Simulation summary

## Eu2GeB2O8 in Pbcn, orthorhombic
DFT (r2SCAN) results
average Eu Bader charge: 2.17 e
average Ge Bader charge: 2.47 e
average B Bader charge: 2.42 e
average O Bader charge: -1.46 e

## ordered Sn0.25Ge0.75 in P-4m2, tetragonal
DFT (r2SCAN) results
average Sn Bader charge: 0.34 e
average Ge Bader charge: -0.11 e

## Ca2Zn2Sn3 in Cmcm
DFT (r2SCAN) results
average Ca Bader charge: 1.37 e
average Zn Bader charge: -0.09 e
average Sn Bader charge: -0.85 e

## Li2Fe3(P2O7)2 in P2_1/c, monoclinic
r2SCAN+U results
average Li Bader charge: 0.92 e
average Fe Bader charge: 1.54 e
average P Bader charge: 3.88 e
average O Bader charge: -1.57 e